Computed values

At the GGA-PBEsol level, WTiB<sub>2</sub> (Amm2) (remark: doubtful) shows a mean magnitude of the group velocity on the Fermi surface of 4.659 10⁵ m/s.